crystal, space group, case, method, remark, result
tetragonal DyGa4Mo2, #139, -, r2SCAN, -, formation energy from the elements -0.41 eV atom⁻¹
tetragonal CLa2Sc2Sn2, #139, (0 0 1) face, "PET-MAD, on structures that it relaxed and DFT didn't", "on (001), nearest to Sn", "dissociative adsorption barrier of gas-phase N2 (MLIP, on MLIP-relaxed structures) 2.20 eV; N2 dissociation barrier from the adsorbed state, with energies and relaxed structures from a machine-learned interatomic potential 2.29 eV; ETS for N2 dissociation (relaxed and evaluated with an ML potential) 2.20 eV"
Hf2Bi, P4/nmm, -, r2SCAN+rVV10, -, volume per atom 23.9 Å^3/atom
LiMgBO3, C2/c, -, r2SCAN, -, formation energy from the elements -2.71 eV atom⁻¹
YMo2, Fd-3m, (331) surface, PBE, -, γ_surf 1.88 J/m²
tetragonal BiNbRu, #99, -, r2SCAN+rVV10, the magnetic order is undecided, total magnetic moment per atom 0.03 μ_B/atom
Si(111) with mixed Br/Cl/NC termination (1/3 ML each), -, -, VASP (HSE06), -, IP 6.98 eV; vacuum level relative to the conduction band minimum 5.81 eV
tetragonal AcLuSi, #139, -, r2SCAN+rVV10, -, formation energy from the elements -0.60 eV atom⁻¹